DFT results

cesium uranate (Cs2UO4) (Cmmm); AM05; hole effective mass (harmonic mean over directions): 2.432 m_e
Ta2O5 (Pbam), -2% uniaxial strain along [100]; PBEsol (remark: doubtful); hole effective mass (harmonic mean over directions): 4.509 m_e
AlPGeS (P3m1), using the AlPSiS cell parameters; LDA (VWN); hole effective mass (harmonic mean over directions): 0.463 m_e
lithium barium orthosilicate (Li2BaSiO4) (I-42m); PBEsol+D3(BJ) (remark: doubtful); hole effective mass (harmonic mean over directions): 1.139 m_e
NbBi3O7 (C222_1), +2.4% (010) biaxial strain, out-of-plane dimension fixed; TM; hole effective mass (harmonic mean over directions): 1.252 m_e
Mg2VO3 (Immm); TASK (remark: doubtful); hole effective mass (harmonic mean over directions): 3.649 m_e
MgCd4Zn2Te7 (Imm2), -2% uniaxial strain along [100]; PBEsol; hole effective mass (harmonic mean over directions): 0.192 m_e; total energy per atom referenced to zero strain: 1.956 meV atom⁻¹; uniaxial tensile stress (negative in compression): -0.918 GPa
Lu3NbO7 (Pnma); r2SCAN+D3(BJ)-ATM; hole effective mass (harmonic mean over directions): 1.873 m_e